DFT results

[DFT-PBEsol] LuAuTe2 in R-3m (remark: doubtful): direction-averaged optical dielectric constant = 8.796, orientationally averaged refractive index in the long-wavelength limit = 2.966